DFT results

Task: estimate the PBEsol result for Cd on a lattice site in cubic diamond (C) (charge state +1, 3 unpaired electrons) (remark: its small supercell probably lowers the symmetry; from a small supercell, whose images affect the defect strongly).
Answer: smallest eigenvalue of the on-site force-constant matrix of Cd 35.9 eV/Å², intermediate principal on-site spring constant k_mid of cadmium 36.4 eV/Å² and maximum principal value of the onsite force-constant tensor Φii of the cadmium atom 36.4 eV/Å²